* Sn2W2MoS10, sheet: optB88-vdW (remark: doubtful: it includes the strain energy of another functional's geometry) formation energy -0.5 eV per atom
* In2Al2N3P (Pmm2), +1.5% biaxial strain in the (001) plane: DFT-r2SCAN lattice constant a 3.476 Å, lattice constant b 3.587 Å, lattice constant c 9.645 Å, density 4.923 g/cm³, mean distance to the nearest neighbour 2.058 Å, shortest distance from N to its first shell of neighbours 1.942 Å
* ordered MoS1.5Te0.5 (P3m1): r2SCAN+D3(BJ) lattice constant a 3.254 Å, lattice constant c 12.75 Å, density 5.902 g/cm³, mean distance to the nearest neighbour 2.460 Å, shortest distance from Mo to its first shell of neighbours 2.401 Å, longest distance from Mo to its first shell of neighbours 2.696 Å
* Mg3ZrHf2O9 (P4/mmm): DFT-HSE06 computed smallest direct gap 2.534 eV
* ordered Si0.5Sn0.5 (Cm): PBE+SOC computed band gap 0.0 eV
* ZrI4 (P-43m), +1% biaxial strain in the (001) plane: mBJ (remark: doubtful) electron effective mass 2.25 electron masses
* WVO4 (P2/m): PBEsol+U magnetic moment 0.0 μB per atom
* AlNi (R-3m): DFT-PBE density of states within about 0.2 eV of the Fermi level 0.392 states/eV per atom, mean Fermi velocity 6.418 10⁵ m/s
* BaYCu2O5 (P4/mmm): DFT-r2SCAN volume 12 Å³ per atom
* ReSSe (P-6m2): PBE+D3(BJ) bulk modulus 36 GPa
* Ti3CuAl2 (P2/m): DFT (LDA) formation energy -0.3 eV per atom
* Sb4SeS5 (P21/m): DFT-r2SCAN hole mass (harmonic mean over directions) 1.044 m_e